* zinc-blende GaP (F-43m), Cd on Ga's site next to interstitial H, charge -1, spin 1/2, about C3v symmetry: hybrid DFT (HSE06) (remark: this charge is never the stable one) total spin population on the Cd atoms 0.17 electrons, total spin population on the Ga atoms 0.28 electrons, total spin population on the H atoms 0.18 electrons, total spin population on the P atoms 0.38 electrons